Calculated properties

CrNiSb₂ (P6₃/mmc), on the lattice of NiWSb2 | r2SCAN | density of states N(E) averaged over approximately EF ± 0.2 eV: 0.524 states/eV per atom | spin polarisation of the electronic states near the Fermi level: -19.57 % | GH: 34.30 GPa | Young's modulus E in the Hill approximation: 91.27 GPa | C11: 114.3 GPa | C12: 65.06 GPa
Ga₃Ag₄InSr₂ (P-4m2) | MS0 (remark: doubtful) | R(589 nm): 76.21 % | extinction coefficient at 589 nm: 4.076
C₉H₅N (P-1), at 4 GPa | HLE16 | calculated bandgap energy: 3.0 eV
TiRhAgSn (F-43m) | LAK | mean atomic volume: 18 Å^3/atom
Pb₃Cl₄Br₂ (P-3m1) | HSE06 | calculated Eg (direct): 4.086 eV | GH: 9.50 GPa | Young's modulus E in the Hill approximation: 25.99 GPa | C11: 49.50 GPa | C12: 26.80 GPa | C13: 30.32 GPa
Co2MnGa (P4/mmm), started as P4/mmm (form 1) | r²SCAN-L | mean atomic volume: 12 Å^3/atom
ScMgSi₆ (P4/mmm), on the lattice of MgScGa6 | r2SCAN | average nearest-neighbor distance: 2.804 Å | mean Si-site bond distance (CN = 12): 2.902 Å
Ca2HgO2I2 (C2/m), on the lattice of Ca2HgO2Br2 | HSE06 | calculated bandgap energy: 3.4 eV
ZrHf₃O₈ (I-42m), +2% biaxial strain in the (001) plane | PBEsol | ΔE vs. the undeformed cell: 15.56 meV atom⁻¹ | mean in-plane normal stress in the tension-positive convention: 11.02 GPa
SnLaO₂Br (Cm) | MACE-MPA-0 (machine-learned potential) | mean atomic volume: 21 Å^3/atom
TiSr₂Ba₂GeS₈ (Pm) | PET-OMAD-S+D3(BJ) (machine-learned potential) | ΔHf: -1.8 eV per atom
In3GaN4 (I-42m) | r2SCAN | θD from the mean sound velocity: 426.8 K